Calculated properties

| formula | case | method | remark | ¹⁷O C_Q [MHz] |
|---|---|---|---|---|
| amorphous InGaZnO4 (cooled at 3 K/ps) | O atom (bonded to 2 In and 2 Ga at 1.81 to 2.29 Å), defect-free, quenched sample 8 | LAK on r²SCAN geometries | such values missed their lab check; a learned potential made the glass | -1.98 |